Calculated properties

Mg on Ga's site with added H near the interface of amorphous Al2O3 on β-Ga2O3(-201), 2.2 Å into the β-Ga2O3 from interface 1 | HSE (remark: one site in one model; its depth differs with its charge; not checked against measurements) | binding energy (positive if bound) relative to interstitial H 4.3 Å into the β-Ga2O3 (Fermi level at the VBM of β-Ga2O3): -0.22 eV | binding energy (positive if bound) relative to interstitial H 4.3 Å into the β-Ga2O3 (Fermi level at mid-gap of β-Ga2O3): 0.65 eV | binding energy (positive if bound) relative to interstitial H 4.3 Å into the β-Ga2O3 (Fermi level at the CBM of β-Ga2O3): 0.65 eV